At the DFT (r2SCAN) level, cubic SRO shows a D_calc of 6.43 g/cm^3, a decomposition energy ΔE_d (compound minus competing phases) of 26 meV atom⁻¹, a cohesive energy of 5.35 eV per atom and a density of states at the Fermi level of 0.23 per eV per atom. In experiments on SrRuO3 (orthorhombic perovskite, Pnma), the density is 6518 kg/m³.
At the optB86b-vdW level, BiSbTe2S (space group R3m) shows a D_calc of 6.68 g/cm^3 and a decomposition energy ΔE_d (compound minus competing phases) of 3 meV atom⁻¹.
At the r²SCAN+rVV10 level, LuBiTe3 (space group R3m, No. 160) shows a D_calc of 7.57 g/cm^3, a decomposition energy ΔE_d (compound minus competing phases) of 23 meV atom⁻¹ and a cohesive energy of 3.82 eV per atom.
According to DFT (r2SCAN), MgZr2In5 (space group P4/mmm, No. 123) has a D_calc of 7.41 g/cm^3, a decomposition energy ΔE_d (compound minus competing phases) of 22 meV atom⁻¹, a cohesive energy of 3.47 eV per atom and a density of states at the Fermi level of 0.33 per eV per atom.
According to DFT (r2SCAN), Cu16Fe7PdSn8Se32 (space group I-42m, No. 121) has a D_calc of 5.63 g/cm^3, a decomposition energy ΔE_d (compound minus competing phases) of 42 meV atom⁻¹ and a cohesive energy of 3.56 eV per atom.
At the DFT (r2SCAN) level, MgCo7Si16 (space group Fm-3m, No. 225) shows a D_calc of 4.66 g/cm^3, a decomposition energy ΔE_d (compound minus competing phases) of 118 meV atom⁻¹, a cohesive energy of 4.81 eV per atom and a density of states at the Fermi level of 0.22 per eV per atom.
According to DFT (r2SCAN), CeScSi (space group I4/mmm, No. 139) has a D_calc of 4.77 g/cm^3, a decomposition energy ΔE_d (compound minus competing phases) of 4 meV atom⁻¹, a cohesive energy of 4.88 eV per atom and a density of states at the Fermi level of 1.01 per eV per atom.
According to r²SCAN+rVV10, Sc8N5 (space group R-3m, No. 166) has a D_calc of 3.80 g/cm^3, a decomposition energy ΔE_d (compound minus competing phases) of 30 meV atom⁻¹, a cohesive energy of 6.16 eV per atom and a density of states at the Fermi level of 0.48 per eV per atom.